Computed values

Task: estimate the r2SCAN+rVV10 result for C₆H₆CdN₈O₄ (001) (No. 15) (O (out of CO₂N₂) termination above CON₂ (out of CO₂N₂), H, CNH, NH, CdC₂, NH, CNH, H and CO₂N₂).
Answer: surface formation energy 0.3 J/m2

Q: What does DFT-r2SCAN give for the (11-20) surface of KZnBe3F9 (P-6c2) (ending in F over half a plane of Be2F4, F, Be and 4 F)?
A: The surface formation energy is 0.7 J/m2.

Q: What does DFT-r2SCAN give for Ag₂O₇W₂ (011) (No. 2) (Ag termination above O)?
A: The surface formation energy is 0.5 J/m2.

Task: estimate the DFT-r2SCAN result for Se₈Ti₅Tl (010) (No. 12) (Se8Ti5Tl termination above Se8Ti5Tl).
Answer: surface formation energy 0.7 J/m2

Q: What does DFT-r2SCAN give for BiS₂Sc (101̄1) (No. 166) (a half-occupied layer of Bi termination above S)?
A: The surface formation energy is 0.5 J/m2.

Task: estimate the r2SCAN+U result for the (10-10) surface of Cu2GaCrO4 (P-3m1) (ending in CuO2 over GaCr).
Answer: surface formation energy 1.1 J/m2

Task: estimate the r2SCAN+rVV10 result for AuLa₅Se₄ (011) (No. 71) (a half-occupied layer of Au termination above La).
Answer: surface formation energy 1.0 J/m2

Task: estimate the DFT-r2SCAN result for CeZn₃ (101) (No. 62) (Zn termination above Ce).
Answer: surface formation energy 1.1 J/m2

Q: What does r2SCAN+rVV10 give for the (310) surface of PdSe2O5 (C2/c) (ending in Se (out of SeO2) over 2 O, O, 2 O (out of SeO2) and Pd2Se2)?
A: The surface formation energy is 0.3 J/m2.

Q: What does DFT-r2SCAN give for Au₃Ca₅ (110) (No. 140) (a half-occupied layer of Ca₄Au₂ termination above Au)?
A: The surface formation energy is 0.8 J/m2.

Task: estimate the DFT-r2SCAN result for B2 AgSc (111) (a half-occupied layer of Ag termination above Sc).
Answer: surface formation energy 1.4 J/m2

Task: estimate the DFT-r2SCAN result for the (11-20) surface of Cu3MgFe2O8 (R-3m) (ending in half a plane of Cu2O4 over CuMgFe2O4).
Answer: surface formation energy 1.3 J/m2

Q: What does DFT-r2SCAN give for Ge₂IrY (001) (No. 71) (a half-occupied layer of Y termination above 2 Ge)?
A: The surface formation energy is 1.3 J/m2.

Q: What does DFT-r2SCAN give for the (10-11) surface of LaNi2Rh3 (P6/mmm) (ending in half a plane of Rh over Ni)?
A: The surface formation energy is 2.0 J/m2.

Task: estimate the r2SCAN+U result for BF₅Fe (100) (No. 15) (F termination above F and FeBF).
Answer: surface formation energy 0.3 J/m2

Task: estimate the DFT-r2SCAN result for Ni₂Y (311) (No. 227) (a half-occupied layer of Ni termination above Y).
Answer: surface formation energy 1.6 J/m2